Calculated properties

Calculations on monoclinic Zr3Ge3N8 in No. 5 (+1% (100) biaxial strain) with r2SCAN meta-GGA yield a volume per atom of 12.9 A^3/atom.